DFT results

FePt$_{6}$Ag in P4/mmm, tetragonal | SevenNet-l3i5 (machine-learned potential) | Voigt–Reuss–Hill shear modulus: 62.21 GPa | E$_{VRH}$: 170.2 GPa | stiffness matrix element C11: 266.0 GPa | stiffness matrix element C12: 207.8 GPa | stiffness matrix element C13: 180.0 GPa | stiffness matrix element C33: 264.6 GPa
CoAu$_{2}$Al$_{2}$ in I4/mmm, tetragonal | EAM (force field) | Voigt–Reuss–Hill shear modulus: 28.73 GPa | E$_{VRH}$: 79.40 GPa | stiffness matrix element C11: 170.7 GPa | stiffness matrix element C12: 86.39 GPa | stiffness matrix element C13: 98.11 GPa | stiffness matrix element C33: 117.3 GPa